Relaxed structures from a DFT study of the reaction BCl* → B* + Cl* (decomposition of an adsorbed fragment; the group's Cl moves to a surface Ge atom that is bonded to its site) bridging neighbouring atoms of two dimers in one row (Si and Si) on otherwise clean Si0.5Ge0.5(001)-2×1, strained to the lattice of Si (−2.0%)

They can include metastable forms and reference structures, such as a clean host or a free molecule. Learned potentials proposed many of the starting structures, and made any amorphous part.

A slab (BClGe56H35Si56, net moment 1 μB), relaxed in r2SCAN+rVV10 with the first 64 atoms held:
149
Lattice="15.3748 0 0 0 15.3748 0 0 0 25" pbc="T T F"
H 1.922 0.803 6.033
H 5.766 0.766 6
H 9.609 0.803 6.033
H 13.453 0.766 6
H 1.922 3.04 6.033
H 9.609 3.04 6.033
H 5.766 3.078 6
H 13.453 3.078 6
H 1.922 4.647 6.033
H 5.766 4.647 6.033
H 9.609 4.61 6
H 13.453 4.61 6
H 1.922 6.884 6.033
H 5.766 6.884 6.033
H 9.609 6.921 6
H 13.453 6.921 6
H 1.922 8.453 6
H 5.766 8.453 6
H 9.609 8.453 6
H 13.453 8.491 6.033
H 13.453 10.728 6.033
H 1.922 10.765 6
H 5.766 10.765 6
H 9.609 10.765 6
H 1.922 12.335 6.033
H 5.766 12.335 6.033
H 9.609 12.297 6
H 13.453 12.335 6.033
H 1.922 14.571 6.033
H 5.766 14.571 6.033
H 9.609 14.609 6
H 13.453 14.571 6.033
Si 1.922 1.922 7.018
Ge 5.766 1.922 7.018
Si 9.609 1.922 7.018
Ge 13.453 1.922 7.018
Si 1.922 5.766 7.018
Si 5.766 5.766 7.018
Ge 9.609 5.766 7.018
Ge 13.453 5.766 7.018
Ge 1.922 9.609 7.018
Ge 5.766 9.609 7.018
Ge 9.609 9.609 7.018
Si 13.453 9.609 7.018
Si 1.922 13.453 7.018
Si 5.766 13.453 7.018
Ge 9.609 13.453 7.018
Si 13.453 13.453 7.018
Si 0 1.922 8.424
Ge 3.844 1.922 8.424
Si 7.687 1.922 8.424
Ge 11.531 1.922 8.424
Ge 0 5.766 8.424
Si 3.844 5.766 8.424
Ge 7.687 5.766 8.424
Ge 11.531 5.766 8.424
Ge 0 9.609 8.424
Si 3.844 9.609 8.424
Si 7.687 9.609 8.424
Si 11.531 9.609 8.424
Ge 0 13.453 8.424
Ge 3.844 13.453 8.424
Si 7.687 13.453 8.424
Si 11.531 13.453 8.424
Si 7.67 -0.001 9.798
Si 15.321 0.032 9.811
Ge 7.67 3.818 9.839
Si 11.576 3.85 9.843
Ge 15.321 3.812 9.842
Si 3.887 3.871 9.8
Ge 3.833 7.684 9.801
Ge 7.67 7.715 9.844
Ge 11.547 7.708 9.836
Si 15.355 7.686 9.814
Si 0.004 11.533 9.816
Ge 3.869 11.507 9.829
Si 7.702 11.529 9.768
Si 11.563 11.54 9.765
Ge 11.534 15.338 9.874
Ge 3.839 15.371 9.882
Si 1.882 7.714 11.121
Si 1.91 11.498 11.138
Si 9.637 11.541 11.069
Si 1.846 0.031 11.152
Ge 1.959 3.816 11.153
Ge 9.64 3.83 11.207
Si 9.613 7.706 11.168
Si 9.545 15.331 11.187
Si 13.469 0.014 11.296
Si 13.43 3.819 11.304
Ge 5.754 3.853 11.33
Ge 5.732 7.691 11.316
Ge 13.488 7.698 11.304
Ge 5.827 11.544 11.27
Ge 13.47 11.559 11.252
Ge 5.799 15.361 11.338
Si 9.701 9.645 12.404
Si 1.919 1.896 12.54
Si 9.586 1.867 12.532
Ge 1.943 5.8 12.506
Si 1.962 9.601 12.474
Ge 1.907 13.448 12.496
Si 9.535 13.386 12.496
Ge 9.611 5.818 12.604
Si 13.433 1.919 12.7
Si 13.517 9.643 12.692
Si 13.515 13.488 12.694
Ge 5.72 1.925 12.823
Ge 13.459 5.731 12.771
Ge 5.746 5.785 12.831
Ge 5.732 9.632 12.754
Ge 5.803 13.423 12.84
Si 7.87 9.646 13.801
Ge 11.47 13.435 13.933
Si 0.116 9.605 13.958
Ge 11.508 9.62 13.96
Si 3.702 9.693 14.049
Ge 0.031 1.841 14.065
Ge 7.788 1.792 14.134
Si 3.69 2.023 14.096
Ge 11.458 2.068 14.07
Si 0.097 5.819 14.055
Si 3.743 13.3 14.078
Si 7.835 13.419 14.15
Si 0.053 13.563 14.081
Ge 3.716 5.708 14.166
Ge 11.454 5.683 14.176
Ge 7.734 5.953 14.264
Si 1.013 11.584 14.789
Ge 10.493 0.027 14.9
Si 1.011 3.841 14.85
Ge 2.861 15.333 14.894
Ge 8.75 3.862 15.031
Si 3.144 7.752 15.248
Si 0.739 7.741 15.253
Ge 10.934 7.733 15.348
Si 8.449 11.429 15.32
Ge 10.875 11.528 15.292
Si 8.512 7.955 15.401
Si 8.224 15.273 15.624
Ge 3.262 3.803 15.735
Si 11.059 3.832 15.673
Ge 3.276 11.5 15.656
Ge 0.477 15.354 15.701
B 7.83 9.689 15.884
H 0.168 7.785 16.629
H 11.524 11.54 16.682
H 11.518 7.881 16.761
Cl 3.844 7.825 17.204

A slab (BClGe56H32Si56), relaxed in r2SCAN+rVV10 with the first 64 atoms held:
146
Lattice="15.3748 0 0 0 15.3748 0 0 0 25" pbc="T T F"
H 1.922 0.803 6.033
H 5.766 0.766 6
H 9.609 0.803 6.033
H 13.453 0.766 6
H 1.922 3.04 6.033
H 9.609 3.04 6.033
H 5.766 3.078 6
H 13.453 3.078 6
H 1.922 4.647 6.033
H 5.766 4.647 6.033
H 9.609 4.61 6
H 13.453 4.61 6
H 1.922 6.884 6.033
H 5.766 6.884 6.033
H 9.609 6.921 6
H 13.453 6.921 6
H 1.922 8.453 6
H 5.766 8.453 6
H 9.609 8.453 6
H 13.453 8.491 6.033
H 13.453 10.728 6.033
H 1.922 10.765 6
H 5.766 10.765 6
H 9.609 10.765 6
H 1.922 12.335 6.033
H 5.766 12.335 6.033
H 9.609 12.297 6
H 13.453 12.335 6.033
H 1.922 14.571 6.033
H 5.766 14.571 6.033
H 9.609 14.609 6
H 13.453 14.571 6.033
Si 1.922 1.922 7.018
Ge 5.766 1.922 7.018
Si 9.609 1.922 7.018
Ge 13.453 1.922 7.018
Si 1.922 5.766 7.018
Si 5.766 5.766 7.018
Ge 9.609 5.766 7.018
Ge 13.453 5.766 7.018
Ge 1.922 9.609 7.018
Ge 5.766 9.609 7.018
Ge 9.609 9.609 7.018
Si 13.453 9.609 7.018
Si 1.922 13.453 7.018
Si 5.766 13.453 7.018
Ge 9.609 13.453 7.018
Si 13.453 13.453 7.018
Si 0 1.922 8.424
Ge 3.844 1.922 8.424
Si 7.687 1.922 8.424
Ge 11.531 1.922 8.424
Ge 0 5.766 8.424
Si 3.844 5.766 8.424
Ge 7.687 5.766 8.424
Ge 11.531 5.766 8.424
Ge 0 9.609 8.424
Si 3.844 9.609 8.424
Si 7.687 9.609 8.424
Si 11.531 9.609 8.424
Ge 0 13.453 8.424
Ge 3.844 13.453 8.424
Si 7.687 13.453 8.424
Si 11.531 13.453 8.424
Si 7.668 -0.001 9.797
Si 15.313 0.028 9.816
Ge 7.668 3.818 9.837
Si 11.577 3.85 9.842
Ge 15.322 3.812 9.841
Si 3.885 3.871 9.799
Ge 3.832 7.685 9.806
Ge 7.676 7.717 9.849
Ge 11.558 7.707 9.83
Si 15.354 7.687 9.819
Si 0.005 11.531 9.816
Ge 3.87 11.506 9.83
Si 7.701 11.53 9.766
Si 11.574 11.541 9.761
Ge 11.533 15.339 9.873
Ge 3.835 15.37 9.882
Si 1.879 7.713 11.131
Si 1.911 11.497 11.138
Si 9.643 11.556 11.053
Si 1.842 0.025 11.151
Ge 1.958 3.809 11.154
Ge 9.639 3.831 11.203
Si 9.632 7.723 11.165
Si 9.544 15.334 11.184
Ge 5.751 3.847 11.328
Si 13.43 3.811 11.3
Ge 5.736 7.696 11.322
Ge 13.485 7.705 11.314
Ge 5.83 11.547 11.274
Ge 13.475 11.556 11.256
Ge 5.795 15.361 11.336
Si 13.46 15.372 11.306
Si 9.738 9.668 12.39
Si 1.914 1.889 12.538
Si 9.588 1.871 12.527
Ge 1.941 5.796 12.515
Si 1.958 9.601 12.482
Ge 1.897 13.444 12.499
Si 9.551 13.391 12.493
Ge 9.601 5.832 12.595
Si 13.431 1.912 12.694
Si 13.482 9.646 12.708
Si 13.473 13.472 12.714
Ge 5.714 1.921 12.824
Ge 13.455 5.726 12.764
Ge 5.728 5.78 12.826
Ge 5.729 9.638 12.766
Ge 5.795 13.425 12.845
Si 7.902 9.666 13.753
Si 0.094 9.612 13.957
Ge 11.497 9.761 14.028
Ge 11.44 13.276 13.986
Ge 0.027 1.84 14.059
Ge 7.784 1.77 14.124
Si 3.683 2.02 14.096
Ge 11.458 2.027 14.062
Si 0.08 5.812 14.065
Si 3.697 9.701 14.057
Si 3.733 13.299 14.081
Si 7.845 13.45 14.126
Si 0.033 13.561 14.076
Ge 3.712 5.697 14.177
Ge 11.45 5.662 14.169
Ge 7.726 5.91 14.246
Si 0.997 11.587 14.789
Si 0.999 3.837 14.855
Ge 2.851 15.331 14.895
Ge 10.538 15.323 14.86
Ge 8.756 3.83 15.032
Si 0.755 7.742 15.197
Si 3.152 7.751 15.243
Ge 10.96 7.766 15.297
Si 8.511 7.936 15.313
Si 8.494 11.45 15.271
Si 8.265 15.272 15.611
Ge 3.252 3.792 15.743
Si 11.062 3.805 15.655
Ge 3.261 11.504 15.664
Ge 11.01 11.513 15.713
Ge 0.467 15.352 15.698
B 7.972 9.712 15.871
Cl 3.871 7.827 17.193
